When the (0001) surface of InGaO3 (R-3) (9.4 Å film) is calculated with PBEsol, the mean NN distance is 1.984 Å, the z_max − z_min of the slab's atomic positions is 7.194 Å and the shortest interatomic distance is 1.908 Å.
When BaTiNi2Sb2 (R3m) is calculated with PBEsol, the lattice constant a is 4.258 Å, the length of lattice vector c is 25.14 Å, the mass per unit volume is 6.892 g/cm3, the mean NN distance is 2.553 Å and the shortest interatomic distance is 2.264 Å.
We ran PBEsol on YSc3In2N6(100) (C2/m) (14.6 Å thin film) and found that its WF is 4.10 eV.
When CoFe(100) (Cmmm) (4.2 Å thin film) is calculated with WC, the total magnetic moment per atom is 2.30 Bohr magnetons per atom.
We ran PET-OMat-S+D3(BJ) (machine-learned potential) on a sulfur atom occupying a bromine lattice site (site 2 of 4) in HfZrBr8 (P2) (on 1 of 32 sublattice sites) and found that its substitution energy E_sub is 2.23 eV.
When Pb substituting for In in InAlO3 (R32) (1 in 8) is calculated with PBE, the total spin moment per cell is 0.926 μ_B and the highest spin magnetic moment among all atomic sites is 0.217 μ_B.
We ran PBE on a tin atom occupying an aluminum lattice site (site 2 of 3) in CrAl3O6 (R3) (on 1 of 12 sublattice sites) and found that its total spin moment per cell is 13 μ_B and its highest spin magnetic moment among all atomic sites is 3.043 μ_B.
We ran PBE on W2GeSi3(010) (Cmmm) (11.9 Å thin film) (remark: doubtful: it includes the strain energy of another functional's geometry) and found that its surface energy is 2.10 J/m².
We ran PBEsol on Ga4AlP5 (Imm2) and found that its ΔH_f is -0.44 eV/atom.
We ran SCAN on Ba2TaSnO6 (P4/mmm) and found that its average DOS within approximately ±0.4 eV of the Fermi level is 0.135 states/eV per atom.
When neutral sulfur on the selenium site in Cd2SSe (P3m1) (36 atoms per supercell, pure elements as reference) is calculated with PBEsol, the defect formation energy is -0.15 eV.
We ran r2SCAN+SOC on In2GaAlP4(11-20) (P3m1) (4.0 Å thin film) (remark: doubtful: it includes the strain energy of another functional's geometry) and found that its surface energy is 0.58 J/m².
When neutral platinum on the sulfur site in PtSTe (P3m1) (calculated in a cell of 27 atoms) is calculated with r2SCAN, the average DOS within approximately ±0.4 eV of the Fermi level is 0.226 states/eV per atom.
We ran PBE+D3(BJ) on NiPS3 (C2/m) (remark: not the ground state) and found that its volume is 17.7 Å³ per atom.
When Hf3Zr2TiN6 (P2/m) is calculated with r2SCAN, the average DOS within approximately ±0.4 eV of the Fermi level is 0.322 states/eV per atom.
When Ti2CrN3 (Immm) is calculated with PET-OMat-S (machine-learned potential), the isotropic shear modulus μ (Hill approximation) is 132.7 GPa, the Hill Young's modulus E_H is 336.4 GPa, the ν_VRH is 0.267, the longitudinal sound speed in the polycrystalline material is 8.612 km s⁻¹, the shear sound speed (polycrystalline) is 4.854 km s⁻¹ and the elastic Debye temperature θ_D is 763.9 K.
When alpha-quartz GeO2(0001) (7.6 Å thin film) is calculated with PBEsol, the mean NN distance is 1.774 Å, the z_max − z_min of the slab's atomic positions is 5.567 Å and the shortest interatomic distance is 1.747 Å.
When HfSnS4 (P-3m1) is calculated with PBE0, the calculated max. energy gap near E_F is 2.528 eV and the calculated energy gap between occupied and unoccupied states is 2.528 eV.
We ran SevenNet-0 (machine-learned potential) on an iron atom occupying a tin lattice site in BaAg2SnS4 (I222) (on 1 of 4 sublattice sites) and found that its substitution energy E_sub is 0.86 eV.
When an ultrathin sheet of Ge2CO2 (I-4m2) (3-layer slab) is calculated with r2SCAN+D3(BJ), the E_vac − E_VBM is 7.75 eV.
When a neutral O interstitial in Ti2Al5 (R-3m) (28-atom cell, Ti-rich) is calculated with optB88-vdW (remark: doubtful: it includes the strain energy of another functional's geometry), the defect formation energy is -5.86 eV.
We ran r2SCAN on a nitrogen atom occupying an oxygen lattice site in La2O3 (P6/mmm) (on 1 of 18 sublattice sites) and found that its substitution energy E_sub is 5.39 eV.
When InAlCTe(11-20) (R3m) (5.8 Å thin film) is calculated with PBEsol, the EA is 4.37 eV.
We ran PBE on orthorhombic BaI2(001) (Pnma) (21.7 Å thin film) and found that its surface energy is 0.10 J/m².